r2SCAN ΔSCF on r2SCAN+rVV10 geometries predicts that a C atom (in C6H18HfN3; bonded to 3 H and N; C-N 1.45 Å) of the adsorbed product of the step Hf(NMe2)4 → Hf(NMe2)3* + NMe2* on bare Ir(111) slab (areal coverage of 0.98 per square nanometer) (remark: not checked against measurements; the product may have lower forms) has an initial-state part of the C 1s shift (relative to C bonded to 3 H and N in gaseous Hf(NMe2)4, a mean over 8 such atoms, after adding the adsorbate-free surface's work function) of 1.89 eV. r2SCAN ΔSCF on r2SCAN+rVV10 geometries gives a C atom (bonded to 3 H and C; one of 2 alike) of intact adsorbed Et2S on bare Cu(111) slab (areal coverage of 1.14 per square nanometer) (remark: not checked against measurements) an initial-state part of the C 1s shift (relative to C bonded to 3 H and C in gaseous Et2S, after adding the adsorbate-free surface's work function) of 1.48 eV.